BiI₆Na₂Tl in R3, rhombohedral by HSE06 → calculated largest gap near EF 2.913 eV, calculated energy gap between occupied and unoccupied states 2.913 eV
ZrTa2Nb3 in P4/mmm, (110) surface, 4.7 Å film by r2SCAN+SOC (remark: doubtful: it includes the strain energy of another functional's geometry) → E_surf 2.13 J/m^2
Ca₆OSn₂ in Fm3̄m, cubic, Mn_Sn, sublattice concentration 1/8 by LDA (remark: doubtful: the moment doesn't fit the electron count, so bands are partly filled on this k-mesh) → cell spin magnetic moment 4.407 Bohr magnetons, maximum local spin moment 4.609 Bohr magnetons
Al₃GaY₂Zn₄ in P4̄m2, tetragonal, neutral V_Y, calculated in a cell of 30 atoms by r2SCAN+SOC → density of electronic states g(E) within roughly 0.4 eV on either side of the Fermi level 0.298 states/eV per atom
Mg₂RhSr in Cmcm, orthorhombic, In_Mg, sublattice concentration 1/16 by PET-OMat-S (machine-learned potential) → energy of substitution -0.43 eV
TiIr2Ga in I4/mmm, (100) surface, 4.1 Å film by HSE06 → WF 4.15 eV
Cs2BaSn2S4 in C2/m, (010) surface, 8.3 Å film by LDA → calculated minimum direct band gap 1.336 eV
Al₃PdSc₃Si₂(101̄0) surface in P6̄2m, hexagonal, 22.8 Å thick film by r²SCAN → ⟨dNN⟩ 2.625 Å, film thickness (nucleus to nucleus) 21.73 Å, minimum interatomic distance 2.529 Å